First-principles data

| Formula | System | Functional | Remark | E_ads (negative if bound) [eV] |
|---|---|---|---|---|
| Mo(C6H6)2 adsorbate on a tetragonal MoSi2(112) slab with Si termination and a pre-existing Mo adlayer of 19.4 atoms nm⁻² | simulation cell of 1.65 nm² in the surface plane | rev-vdW-DF2 | this method missed its lab check on clean surfaces; the surface itself rearranges; an adsorbed state may be short-lived | -6.56 |